Calculated properties

Rh(C2H4) on Al/Rh-terminated RhAl(110) with 5.9 preadsorbed AlCl per nm², cell cross-section 1.01 nm^2 / r2SCAN+rVV10//rev-vdW-DF2 (remark: the same calculation in rev-vdW-DF2 missed its lab check on clean surfaces; an adsorbed state may be short-lived) / reaction energy of formation from solid rhodium, gaseous CH4 and gaseous H2 0.31 eV / weakening of adsorption relative to the clean surface (positive if weaker) -1.80 eV